Calculated properties

Pr2Co3Si5 (space group Ibam, No. 72) by GGA-PBE -> formation energy -0.7 eV atom⁻¹
YB6 (space group Pm-3m, No. 221) by GGA-PBE -> shear modulus G 78 GPa, Young's modulus E 203 GPa; vs expt.: Young's modulus 383 GPa
CsNbF6 (space group F-43m, No. 216) by HSE -> magnetic moment per atom 0.0 μ_B/atom
K2CoMnO4 (space group I-4, No. 82) by r²SCAN -> largest atomic magnetic moment 2.81 μ_B, net magnetization 0.00 T, absolute spin polarisation at the Fermi level 100 %
CsAgHfF6 (space group P3m1, No. 156) by r²SCAN -> formation energy -3.2 eV atom⁻¹
ramsdellite MnO2 by r2SCAN+U -> energy advantage of parallel spin alignment over the best alternative arrangement -25 meV per magnetic atom
K3LaSb2 (space group I-42d) by r²SCAN -> formation energy -0.8 eV atom⁻¹
Ca5S4Br2 (space group P-3m1, No. 164) by r2SCAN+rVV10 -> formation energy -2.4 eV atom⁻¹
P2O2F4 (space group P-1, No. 2) by r2SCAN+D4 -> formation energy -2.4 eV atom⁻¹
Zr2Ti3Sb4Te (space group P-3m1, No. 164) by r²SCAN -> largest atomic magnetic moment 0.35 μ_B, net magnetization 0.00 T, absolute spin polarisation at the Fermi level 0.0 %, energy advantage of parallel spin alignment over the best alternative arrangement -1 meV per magnetic atom
alpha-MoCl3 by r²SCAN -> largest transfer integral within the frontier d-band manifold 0.278 eV, energy spread of the frontier d-orbital levels 0.09 eV, bandwidth W of the frontier d states 1.23 eV, effective lattice dimensionality set by the strong intersite hopping amplitudes 2
MnTcO3 (space group R3c) by r2SCAN+U+rVV10 -> volume per atom 11 Å³ per atom